{"formula": "H-terminated Si(100)-(2×1), one H per surface dimer atom", "case": "MoOCl4 adsorbed, in-plane cell area 1.18 nm²", "xc": "r2SCAN+rVV10", "remark": "an electron probably moves on adsorption", "harmonic entropy of adsorption (250 °C, 1 bar) [J/(mol K)]": -166}